Computed values

## Sm<sub>3</sub>BO<sub>3</sub>S<sub>3</sub> [P-1, No. 2], evaluated at temperature T = 600 K
r²SCAN results
size of cubic forces relative to harmonic forces in per cent for classical thermal motion: 20
Γ<sub>4ph</sub> as a percentage of Γ<sub>total</sub> for heat-carrying phonons: 14
percent of lattice heat conduction due to interband phonon tunneling: 21

## HoNaSe<sub>2</sub> [R-3m, No. 166]
r²SCAN+rVV10 results
vibrational free energy at 50 K: 24 meV per atom
vibrational free energy at 100 K: 19 meV per atom
vibrational free energy at 200 K: -4 meV per atom
vibrational free energy at 298 K: -38 meV per atom
vibrational free energy at 600 K: -187 meV per atom
vibrational free energy at 1000 K: -445 meV per atom

## RhSnS [P21/c], at 600 K
r²SCAN results
frequency at which the normalised accumulated lattice thermal conductivity for 100 nm crystallites reaches 50%: 69 cm^-1
frequency at which the normalised accumulated lattice thermal conductivity for 100 nm crystallites reaches 90%: 125 cm^-1

## PdAg<sub>2</sub>O<sub>2</sub> [Immm, No. 71], evaluated at temperature T = 300 K
r²SCAN results
median group velocity v<sub>g</sub> of the heat carriers in the most thermally resistive direction: 1.1 km/s
median phonon lifetime (heat-carrying modes, minimum-κ direction): 2.8 ps

## MoInO<sub>4</sub> [P2<sub>1</sub>/c, No. 14]
r²SCAN+U and HSE06 results
ε<sub>∞</sub>: 5.67
ε<sub>ion</sub>: 17.9
index of refraction (n): 2.38
optical birefringence: 0.083
R (below E<sub>g</sub>): 0.167
α<sub>e</sub>: 10.5 Å³ per formula unit

## Zn<sub>2</sub>YLaAs<sub>2</sub>O<sub>2</sub> [P4mm, No. 99]
r²SCAN with spin–orbit coupling results
remark: The undoped crystal's own electrons and holes change the coefficient by 10 μV/K or more up to 10¹⁸ per cm³ at 900 K, and the second set's often at heavier doping and lower temperature too. Those values hang on the gap, and on giving electrons and holes the same relaxation time. r2SCAN usually makes a gap too narrow. HSE06 gives these bands a gap of 1.48 eV
Seebeck coefficient at zero doping and T = 600 K: -264 uV/K
Seebeck coefficient at zero doping and T = 900 K: -153 uV/K

## Ti<sub>4</sub>C<sub>3</sub> [C2/m, No. 12]
r²SCAN results
T<sub>c</sub> (μ* = 0.10): 0.56 K
T<sub>c</sub> (μ* = 0.16): 0.00 K

## In<sub>6</sub>Y<sub>5</sub>La [Immm, No. 71]
r²SCAN results
phonon energy ħω below which 50% of the resistivity ρ(77 K) arises: 7.0 meV

## Sr6Ta2O11 [P1]
r²SCAN results
ε<sub>∞</sub>: 3.62
ε<sub>ion</sub>: 11.4
index of refraction (n): 1.90
optical birefringence: 0.021
R (below E<sub>g</sub>): 0.097
α<sub>e</sub>: 32.7 Å³ per formula unit

## Rb<sub>3</sub>SbS<sub>3</sub> [P2<sub>1</sub>3, No. 198]
r²SCAN+rVV10 and r²SCAN results
remark: signs depend on the cell's orientation
d<sub>14</sub>: 4.6 pC/N

## potassium zirconate [Pnma, No. 62]
r²SCAN results
1D u<sub>rms</sub>(K) at 298 K: 0.131 Å
1D u<sub>rms</sub>(Zr) at 298 K: 0.084 Å
1D u<sub>rms</sub>(O) at 298 K: 0.120 Å

## GaTaO4 [C2/m], electrons
r²SCAN with spin–orbit coupling results
thermoelectric power (TEP) at 600 K with doping of 1e+18 per cubic centimetre: -675 uV/K
thermoelectric power (TEP) at 600 K with doping of 1e+19 per cubic centimetre: -477 uV/K
thermoelectric power (TEP) at 600 K with doping of 1e+20 per cubic centimetre: -282 uV/K
thermoelectric power (TEP) at 600 K with doping of 1e+21 per cubic centimetre: -112 uV/K

## RhCrZnO<sub>4</sub> [Imma, No. 74]
r²SCAN+U results
r.m.s. amplitude of vibration of zinc parallel to the a axis at 298 K: 0.071 Å
b-axis RMS displacement of Zn at 298 K: 0.071 Å
root-mean-square displacement of zinc along the c axis at 298 K: 0.071 Å
r.m.s. amplitude of vibration of chromium parallel to the a axis at 298 K: 0.057 Å
b-axis RMS displacement of Cr at 298 K: 0.059 Å
root-mean-square displacement of chromium along the c axis at 298 K: 0.057 Å

## C15 Pt<sub>2</sub>Sr
r²SCAN results
TCR at room temperature: 0.34 % per K
volume resistivity at 77 K: 5.3 μΩ-cm
lowest 8 nm nanowire resistivity among the three axes at room temperature: 45 μΩ-cm
current-weighted electron mean free path at room temperature: 6.2 nm
Drude scattering time τ at room temperature: 9.4 fs
κ<sub>el</sub> at room temperature from the Wiedemann–Franz relation: 29 W/m·K

## Mg3ZnO4 [Cmmm], at 600 K
r²SCAN results
lattice thermal conductivity: 8.8 W/m·K
isotopically pure lattice thermal conductivity: 8.9 W/m·K
lattice thermal conductivity of a polycrystal with 100 nm grains: 6.2 W/m·K
thermal diffusivity α (lattice only): 2.1 mm²/s
isochoric volumetric heat capacity: 4.10 MJ/(m³ K)
C<sub>v</sub>-weighted anharmonic phonon linewidth as % of frequency: 3.7

## ZnGdCsSe<sub>3</sub> [Cmcm, No. 63]
r²SCAN+rVV10 results
constant-volume specific heat (Cv, 298 K): 0.244 J/(g K)